DFT (PBEsol) predicts that an aluminum atom occupying a zinc lattice site in cadmium zinc sulfide Cd$_2$ZnS$_3$ (P6$_3$mc) (1 in 6) has a theoretical largest gap near E$_F$ of 0.983 eV and a theoretical HOMO-LUMO gap of 0.000 eV.
r²SCAN+rVV10 gives a titanium atom occupying an yttrium lattice site in yttrium scandium oxide YScO$_4$ (Cm) (12.5% Ti) a theoretical largest gap near E$_F$ of 1.191 eV and a theoretical HOMO-LUMO gap of 0.000 eV.